Computed values

compound & symmetry & system & functional & remark & result \\
\hline
WLi$_2$S$_3$ & R-3c & - & DFT-r2SCAN & - & density of states N(E) averaged over approximately E$_F$ ± 0.4 eV 0.521 states/eV per atom \\
1T-CrTe2 & P-3m1 & - & DFT-HSE06 & doubtful: it includes the strain energy of another functional's geometry & formation energy from the elements -0.4 eV atom⁻¹ \\
BaSrAu2As2 & P-3m1 & 1 + 1 superlattice & DFT-PBEsol & - & incompressibility 62 GPa \\
Ga$_2$Mn$_2$Se$_5$ & - & two-dimensional structure, two layers, turned 180°, Se over a deeper Se & DFT-HSE06 & - & maximum spin magnetic moment on a single atom 4.596 μ_B \\
Rh$_2$Ti$_3$Zr$_3$Hf$_4$ & R-3m & 1 + 1 superlattice & DFT-r2SCAN & - & ρ 9.478 g cm⁻³; avg. NN distance r$_{NN}$ 2.729 Å; a 5.730 Å; unit-cell parameter c 24.71 Å; mean separation ⟨d⟩ between titanium and its 12 closest neighbors 2.951 Å; mean separation ⟨d⟩ between zirconium and its 12 closest neighbors 3.030 Å \\
ordered Hf$_{0.5}$Ti$_{0.5}$Ag & P4mm & 1 + 1 superlattice & r²SCAN-L & doubtful: the average over energy may be far from the value at the Fermi level itself, and can even change the other way & density of states N(E) averaged over approximately E$_F$ ± 0.4 eV 0.520 states/eV per atom \\
Ba2RuNbO6 & Fm-3m & - & SevenNet-l3i5 (machine-learned potential) & - & incompressibility 166 GPa \\
Mg3ZnSeSTe2 & Pm, #6 & 2 + 2 superlattice & DFT (LDA) & doubtful: it includes the strain energy of another functional's geometry & formation energy from the elements -0.9 eV atom⁻¹ \\
Cu$_3$MgBa$_2$P$_4$ & P-4m2 & - & PET-OMAD-S (machine-learned potential) & - & formation energy from the elements -0.6 eV atom⁻¹ \\
L1₂-ordered AgPt$_3$ & - & - & LAK & - & formation energy from the elements 0.0 eV atom⁻¹ \\
B19 TiAu & Pmma & - & DFT-PBEsol & - & longitudinal sound velocity v$_l$ (polycrystalline) 4.295 km/s; v$_t$ (polycrystal) 2.131 km/s; θ$_D$ from elastic constants 281.2 K \\
Ir2Co3 & I4/mmm & - & DFT-r2SCAN & - & density of states N(E) averaged over approximately E$_F$ ± 0.4 eV 1.167 states/eV per atom; DOS spin polarization near E$_F$ -23.35 %; maximum spin magnetic moment on a single atom 1.926 μ_B \\
ZrNbCN & Pmma & - & DFT-r2SCAN & - & mean atomic volume 12 Å3/atom \\
MnLi$_2$Br$_2$Cl$_2$ & Pmm2 & 2 + 2 superlattice & DFT-r2SCAN & - & v$_t$ (polycrystal) 2.096 km/s; θ$_D$ from elastic constants 248.0 K \\
W2IrRh & Pmma & 1 + 1 superlattice & AM05 & - & density of states N(E) averaged over approximately E$_F$ ± 0.4 eV 0.672 states/eV per atom \\
PtPdSi & P6$_3$mc & - & PET-OMat-S (machine-learned potential) & - & incompressibility 162 GPa \\